First-principles data

HSE06 on r2SCAN geometries predicts that an O atom (bonded to 3 Ga; 3.51 Å from the defect) at an O vacancy holding one H (charge -1; as H on metal; the missing O was bonded to 3 Ga; nearest metals Ga at 1.4 Å, Ga at 1.5 Å, Ga at 2.6 Å, Ga at 2.8 Å and Ga at 3.4 Å) in amorphous Ga₂O₃ (remark: such values missed their lab check; a learned potential made the glass; the structure isn't a minimum in HSE06; metals trap two of the electrons) has a ¹⁷O QCC (C_Q) of 6.01 MHz.
HSE06 on r2SCAN geometries gives a Ga atom (bonded to 4 O at 1.81 to 1.88 Å) (the higher in coupling of 2 such) in a-GaZnO (Ga:Zn = 1:5) (sample 5, generated by quenching, no defect introduced) (remark: such values missed their lab check; a learned potential made the glass) a quadrupole interaction constant C_Q of the ⁷¹Ga nucleus of 16.9 MHz.
r2SCAN+rVV10 on rescaled r2SCAN geometries gives interstitial F (Fᵢ) diffusion in ditungsten carbide (P3̄1m) (remark: not checked against measurements; reaching this path from the most stable site may cost more) an activation barrier for 3D migration neglecting zero-point vibrational energy of 2.46 eV and a ZPE-corrected 3D migration barrier (ZPE from r2SCAN) of 2.49 eV.
r2SCAN meta-GGA gives the Sn_Ga–B_Ga pair in gallium nitride (charge +1, C1 symmetry, local vibrational mode: the 6th highest of 7, in a phonon gap) (remark: its lab check passed, but had no case like this) a harmonic vibrational frequency of 450 cm^-1 and a harmonic wavenumber ν̃ after ¹¹B → ¹⁰B isotope substitution of the defect boron atom of 454 cm^-1.